## AlAg$_{14}$Mg (space group Amm2, #38)
r2SCAN meta-GGA results
formation energy per atom: -0.03 eV/atom

## La$_{3}$SbO$_{7}$ (space group P$\bar{1}$, #2)
r2SCAN meta-GGA results
hole mass 2° off the (010) normal: 2.7 m0
hole eff. mass (9° from c): 6.4 m0
hole effective mass at 9° from the a axis: 8.3 m0

## K2InPuCl6 (space group P21/c)
r²SCAN+U results
formation energy per atom: -2.07 eV/atom

## Ba$_{4}$NaB$_{10}$O$_{18}$BrF$_{2}$ (space group P2$_{1}$/c, #14)
r2SCAN meta-GGA results
theoretical min. direct gap: 5.46 eV

## YSe2Cl2 (space group C2/m)
r²SCAN+rVV10 results
per-atom electron population of the occupied Y(4d) states: 1.7
per-atom electron population of the occupied Se(4p) states: 4.2
Se 4p-band center vs. VBM (occupied states): -2.62 eV
per-atom electron population of the occupied Cl(3p) states: 5.4
Cl 3p-band center vs. VBM (occupied states): -2.75 eV

## Cu$_{3}$V$_{4}$Sc$_{2}$C$_{3}$ (space group C2/c, #15)
r2SCAN meta-GGA results
ρλ along the worst axis: 20.0 ×10⁻¹⁶ Ω m²

## beryllium telluride (space group R$\bar{3}$m, #166)
r²SCAN+rVV10 results
E_above_hull: 109 meV atom⁻¹
E$_{coh}$: 3.55 eV/atom
density: 4.82 g/cm³
E$_{form}$ (SOC): -0.341 eV/atom
measured: BeTe (F-43m): cohesive energy 661 kJ/mol (heats of formation); BeTe (zincblende, F-43m): density 5.09 g/cm³ (calculated (X-ray) density)

## Sn$_{4}$PtIr$_{3}$Ba$_{2}$ (space group P$\bar{4}$m2, #115)
r2SCAN meta-GGA results
per-atom electron population of the occupied Sn(5s) states: 1.5
occupied Sn 5s band center relative to the Fermi level: -7.75 eV
per-atom electron population of the occupied Sn(5p) states: 2.8
occupied Sn 5p band center relative to the Fermi level: -3.29 eV

## AlCo$_{2}$Ge (space group P4/mmm, #123)
r2SCAN meta-GGA results
unscreened Drude ħω_p: 5.64 eV
smallest eigenvalue of the unscreened plasma frequency tensor: 5.16 eV
lowest-energy plasmon: 20.64 eV
fraction of incident sunlight absorbed by an opaque specimen: 49 %
T$_{lum}$ (film thickness 10 nm): 32 %
hyperbolic bandwidth: 0.00 eV

## DyLa$_{2}$Cs$_{3}$Te$_{6}$ (space group C2/m, #12)
r²SCAN+rVV10 results
electron mass parallel to the b-axis: 0.49 m0
electron m* at 2° relative to the a axis: 0.50 m0
effective mass of electrons at an angle of 2° to the normal of the ab plane: 0.63 m0

## In$_{2}$TiMg (space group P4/mmm, #123)
r2SCAN meta-GGA results
interband contribution to ε$_{2}$ at 3 eV: 23
interband contribution to ε$_{2}$ at 5 eV: 4.3

## Mn$_{2}$OF$_{2}$ (space group P1, #1)
r²SCAN+U results
per-atom electron population of the occupied Mn(3d) states: 5.2
Mn 3d-band center vs. VBM (occupied states): -2.90 eV
per-atom electron population of the occupied O(2p) states: 5.3
O 2p-band center vs. VBM (occupied states): -3.46 eV
per-atom electron population of the occupied F(2p) states: 5.7
F 2p-band center vs. VBM (occupied states): -6.06 eV

## TbNiIn<sub>2</sub> (space group #63)
r2SCAN meta-GGA results
mean atoms-in-molecules (AIM) charge on Tb: 1.48 e
mean atoms-in-molecules (AIM) charge on Ni: -0.86 e
mean atoms-in-molecules (AIM) charge on In: -0.31 e

## Ga$_{3}$In$_{9}$Bi$_{4}$S$_{24}$ (space group Pm, #6)
r²SCAN+rVV10 results
DOS effective mass m*$_{DOS}$ (holes): 5.0 m0
valence band effective density of states N$_{v}$ at room temperature: 2.8e+20 per cm³
energy spacing of the two uppermost valence bands: 0.02 eV

## Al$_{2}$NiS$_{4}$ (space group Imma, #74)
r2SCAN meta-GGA results
⟨μ$_{spin}$(Ni)⟩ including induced moments: 1.9 μ_B

## Sn$_{3}$La$_{5}$ (space group I4/mcm, #140)
r2SCAN meta-GGA results
per-atom electron population of the occupied La(5d) states: 2.1
occupied La 5d band center relative to the Fermi level: -1.49 eV
per-atom electron population of the occupied La(4f) states: 0.1
occupied La 4f band center relative to the Fermi level: -1.15 eV
per-atom electron population of the occupied Sn(5s) states: 1.4
occupied Sn 5s band center relative to the Fermi level: -7.01 eV

## SrZnOsO5 (space group P-1)
r2SCAN meta-GGA results
per-atom electron population of the occupied Zn(3d) states: 9.9
occupied Zn 3d band center relative to the Fermi level: -5.84 eV
per-atom electron population of the occupied Os(5d) states: 5.0
occupied Os 5d band center relative to the Fermi level: -5.43 eV
per-atom electron population of the occupied O(2p) states: 5.0
occupied O 2p band center relative to the Fermi level: -3.94 eV

## MgCuAl2 (space group Cmcm)
r2SCAN meta-GGA results
Cu 3d contribution to N(E$_{F}$) in states per eV per Cu atom: 0.051
Al 3p contribution to N(E$_{F}$) in states per eV per Al atom: 0.30

## La$_{2}$LiRbSe$_{4}$ (space group Cmcm, #63)
HSE06 hybrid DFT results
theoretical min. direct gap: 2.46 eV
theoretical E$_{g}$^SOC: 2.38 eV

## PuInBr$_{4}$ (space group C2/c, #15)
r²SCAN+U results
mean Bader atomic volume of indium: 32.8 Å3
mean Bader atomic volume of plutonium: 22.2 Å3
mean Bader atomic volume of bromine: 40.2 Å3

## C$_{2}$H$_{10}$F$_{7}$N$_{2}$Ta (space group C2/c, #15)
r²SCAN+rVV10 results
C$_{11}$: 29.1 GPa
C$_{12}$: 8.1 GPa
C$_{13}$: 19.1 GPa
C$_{22}$: 57.3 GPa
C$_{23}$: 26.7 GPa
C$_{33}$: 36.1 GPa

## Ru$_{2}$CoNb (space group Amm2, #38)
r2SCAN meta-GGA results
Nb 4d contribution to N(E$_{F}$) in states per eV per Nb atom: 0.96
Co 3d contribution to N(E$_{F}$) in states per eV per Co atom: 0.94
Ru 4d contribution to N(E$_{F}$) in states per eV per Ru atom: 1.05

## PdCo$_{2}$Zr$_{2}$ (space group P4/mbm, #127)
r2SCAN meta-GGA results
V$_{zz}$ at the Zr nucleus: 4.23 ×10²¹ V/m²
electric field gradient asymmetry η at the zirconium nucleus: 0.09
Zr NQCC (absolute value): 18.0 MHz
highest ν$_{NQR}$(Zr): 5.39 MHz
V$_{zz}$ at the Co nucleus: 4.23 ×10²¹ V/m²
electric field gradient asymmetry η at the cobalt nucleus: 0.33

## AgPd2Se3 (space group P-3m1)
r2SCAN meta-GGA results
bulk/shear modulus ratio: 3.22
longitudinal wave speed c$_{L}$: 3.41 km s⁻¹
transverse speed of sound: 1.60 km s⁻¹
mean acoustic wave velocity: 1.80 km s⁻¹
Debye characteristic temperature: 196 K
glass limit of κ$_{lat}$: 0.49 W/(m K)